Computed values

## amorphous In-Ga-Zn oxide (In:Ga:Zn = 4:1:1), O atom (bonded to 2 In and 1 Ga; 3.32 Å from the defect) at an O vacancy (charge 0; the missing O was bonded to 4 In; nearest metals In at 1.6 Å, In at 1.9 Å, In at 2.0 Å, In at 2.7 Å and In at 3.6 Å)
DFT-r2SCAN results
remark: not checked against measurements; a learned potential made the glass; with the core hole its sign may differ
initial-state O 1s core-level binding energy shift relative to the O average in the defect-free film: 0.05 eV
defect-induced initial-state shift in the O 1s binding energy of the same atom: 0.05 eV

## amorphous 3:1:2 indium-gallium-zinc oxide, O atom (bonded to 2 In and 2 Zn; 3.08 Å from the defect) at interstitial H (charge -1; as H on metal; nearest metals Zn at 1.7 Å, In at 1.9 Å, In at 2.2 Å, In at 2.8 Å and In at 3.2 Å)
DFT-r2SCAN results
remark: not checked against measurements; a learned potential made the glass; usually not the lowest form at this charge; without the cell's charged background, about 0.2 eV higher per unit of positive charge; with the core hole its sign may differ
initial-state O 1s core-level binding energy shift relative to the O average in the defect-free film: -0.14 eV
defect-induced initial-state shift in the O 1s binding energy of the same atom: 0.34 eV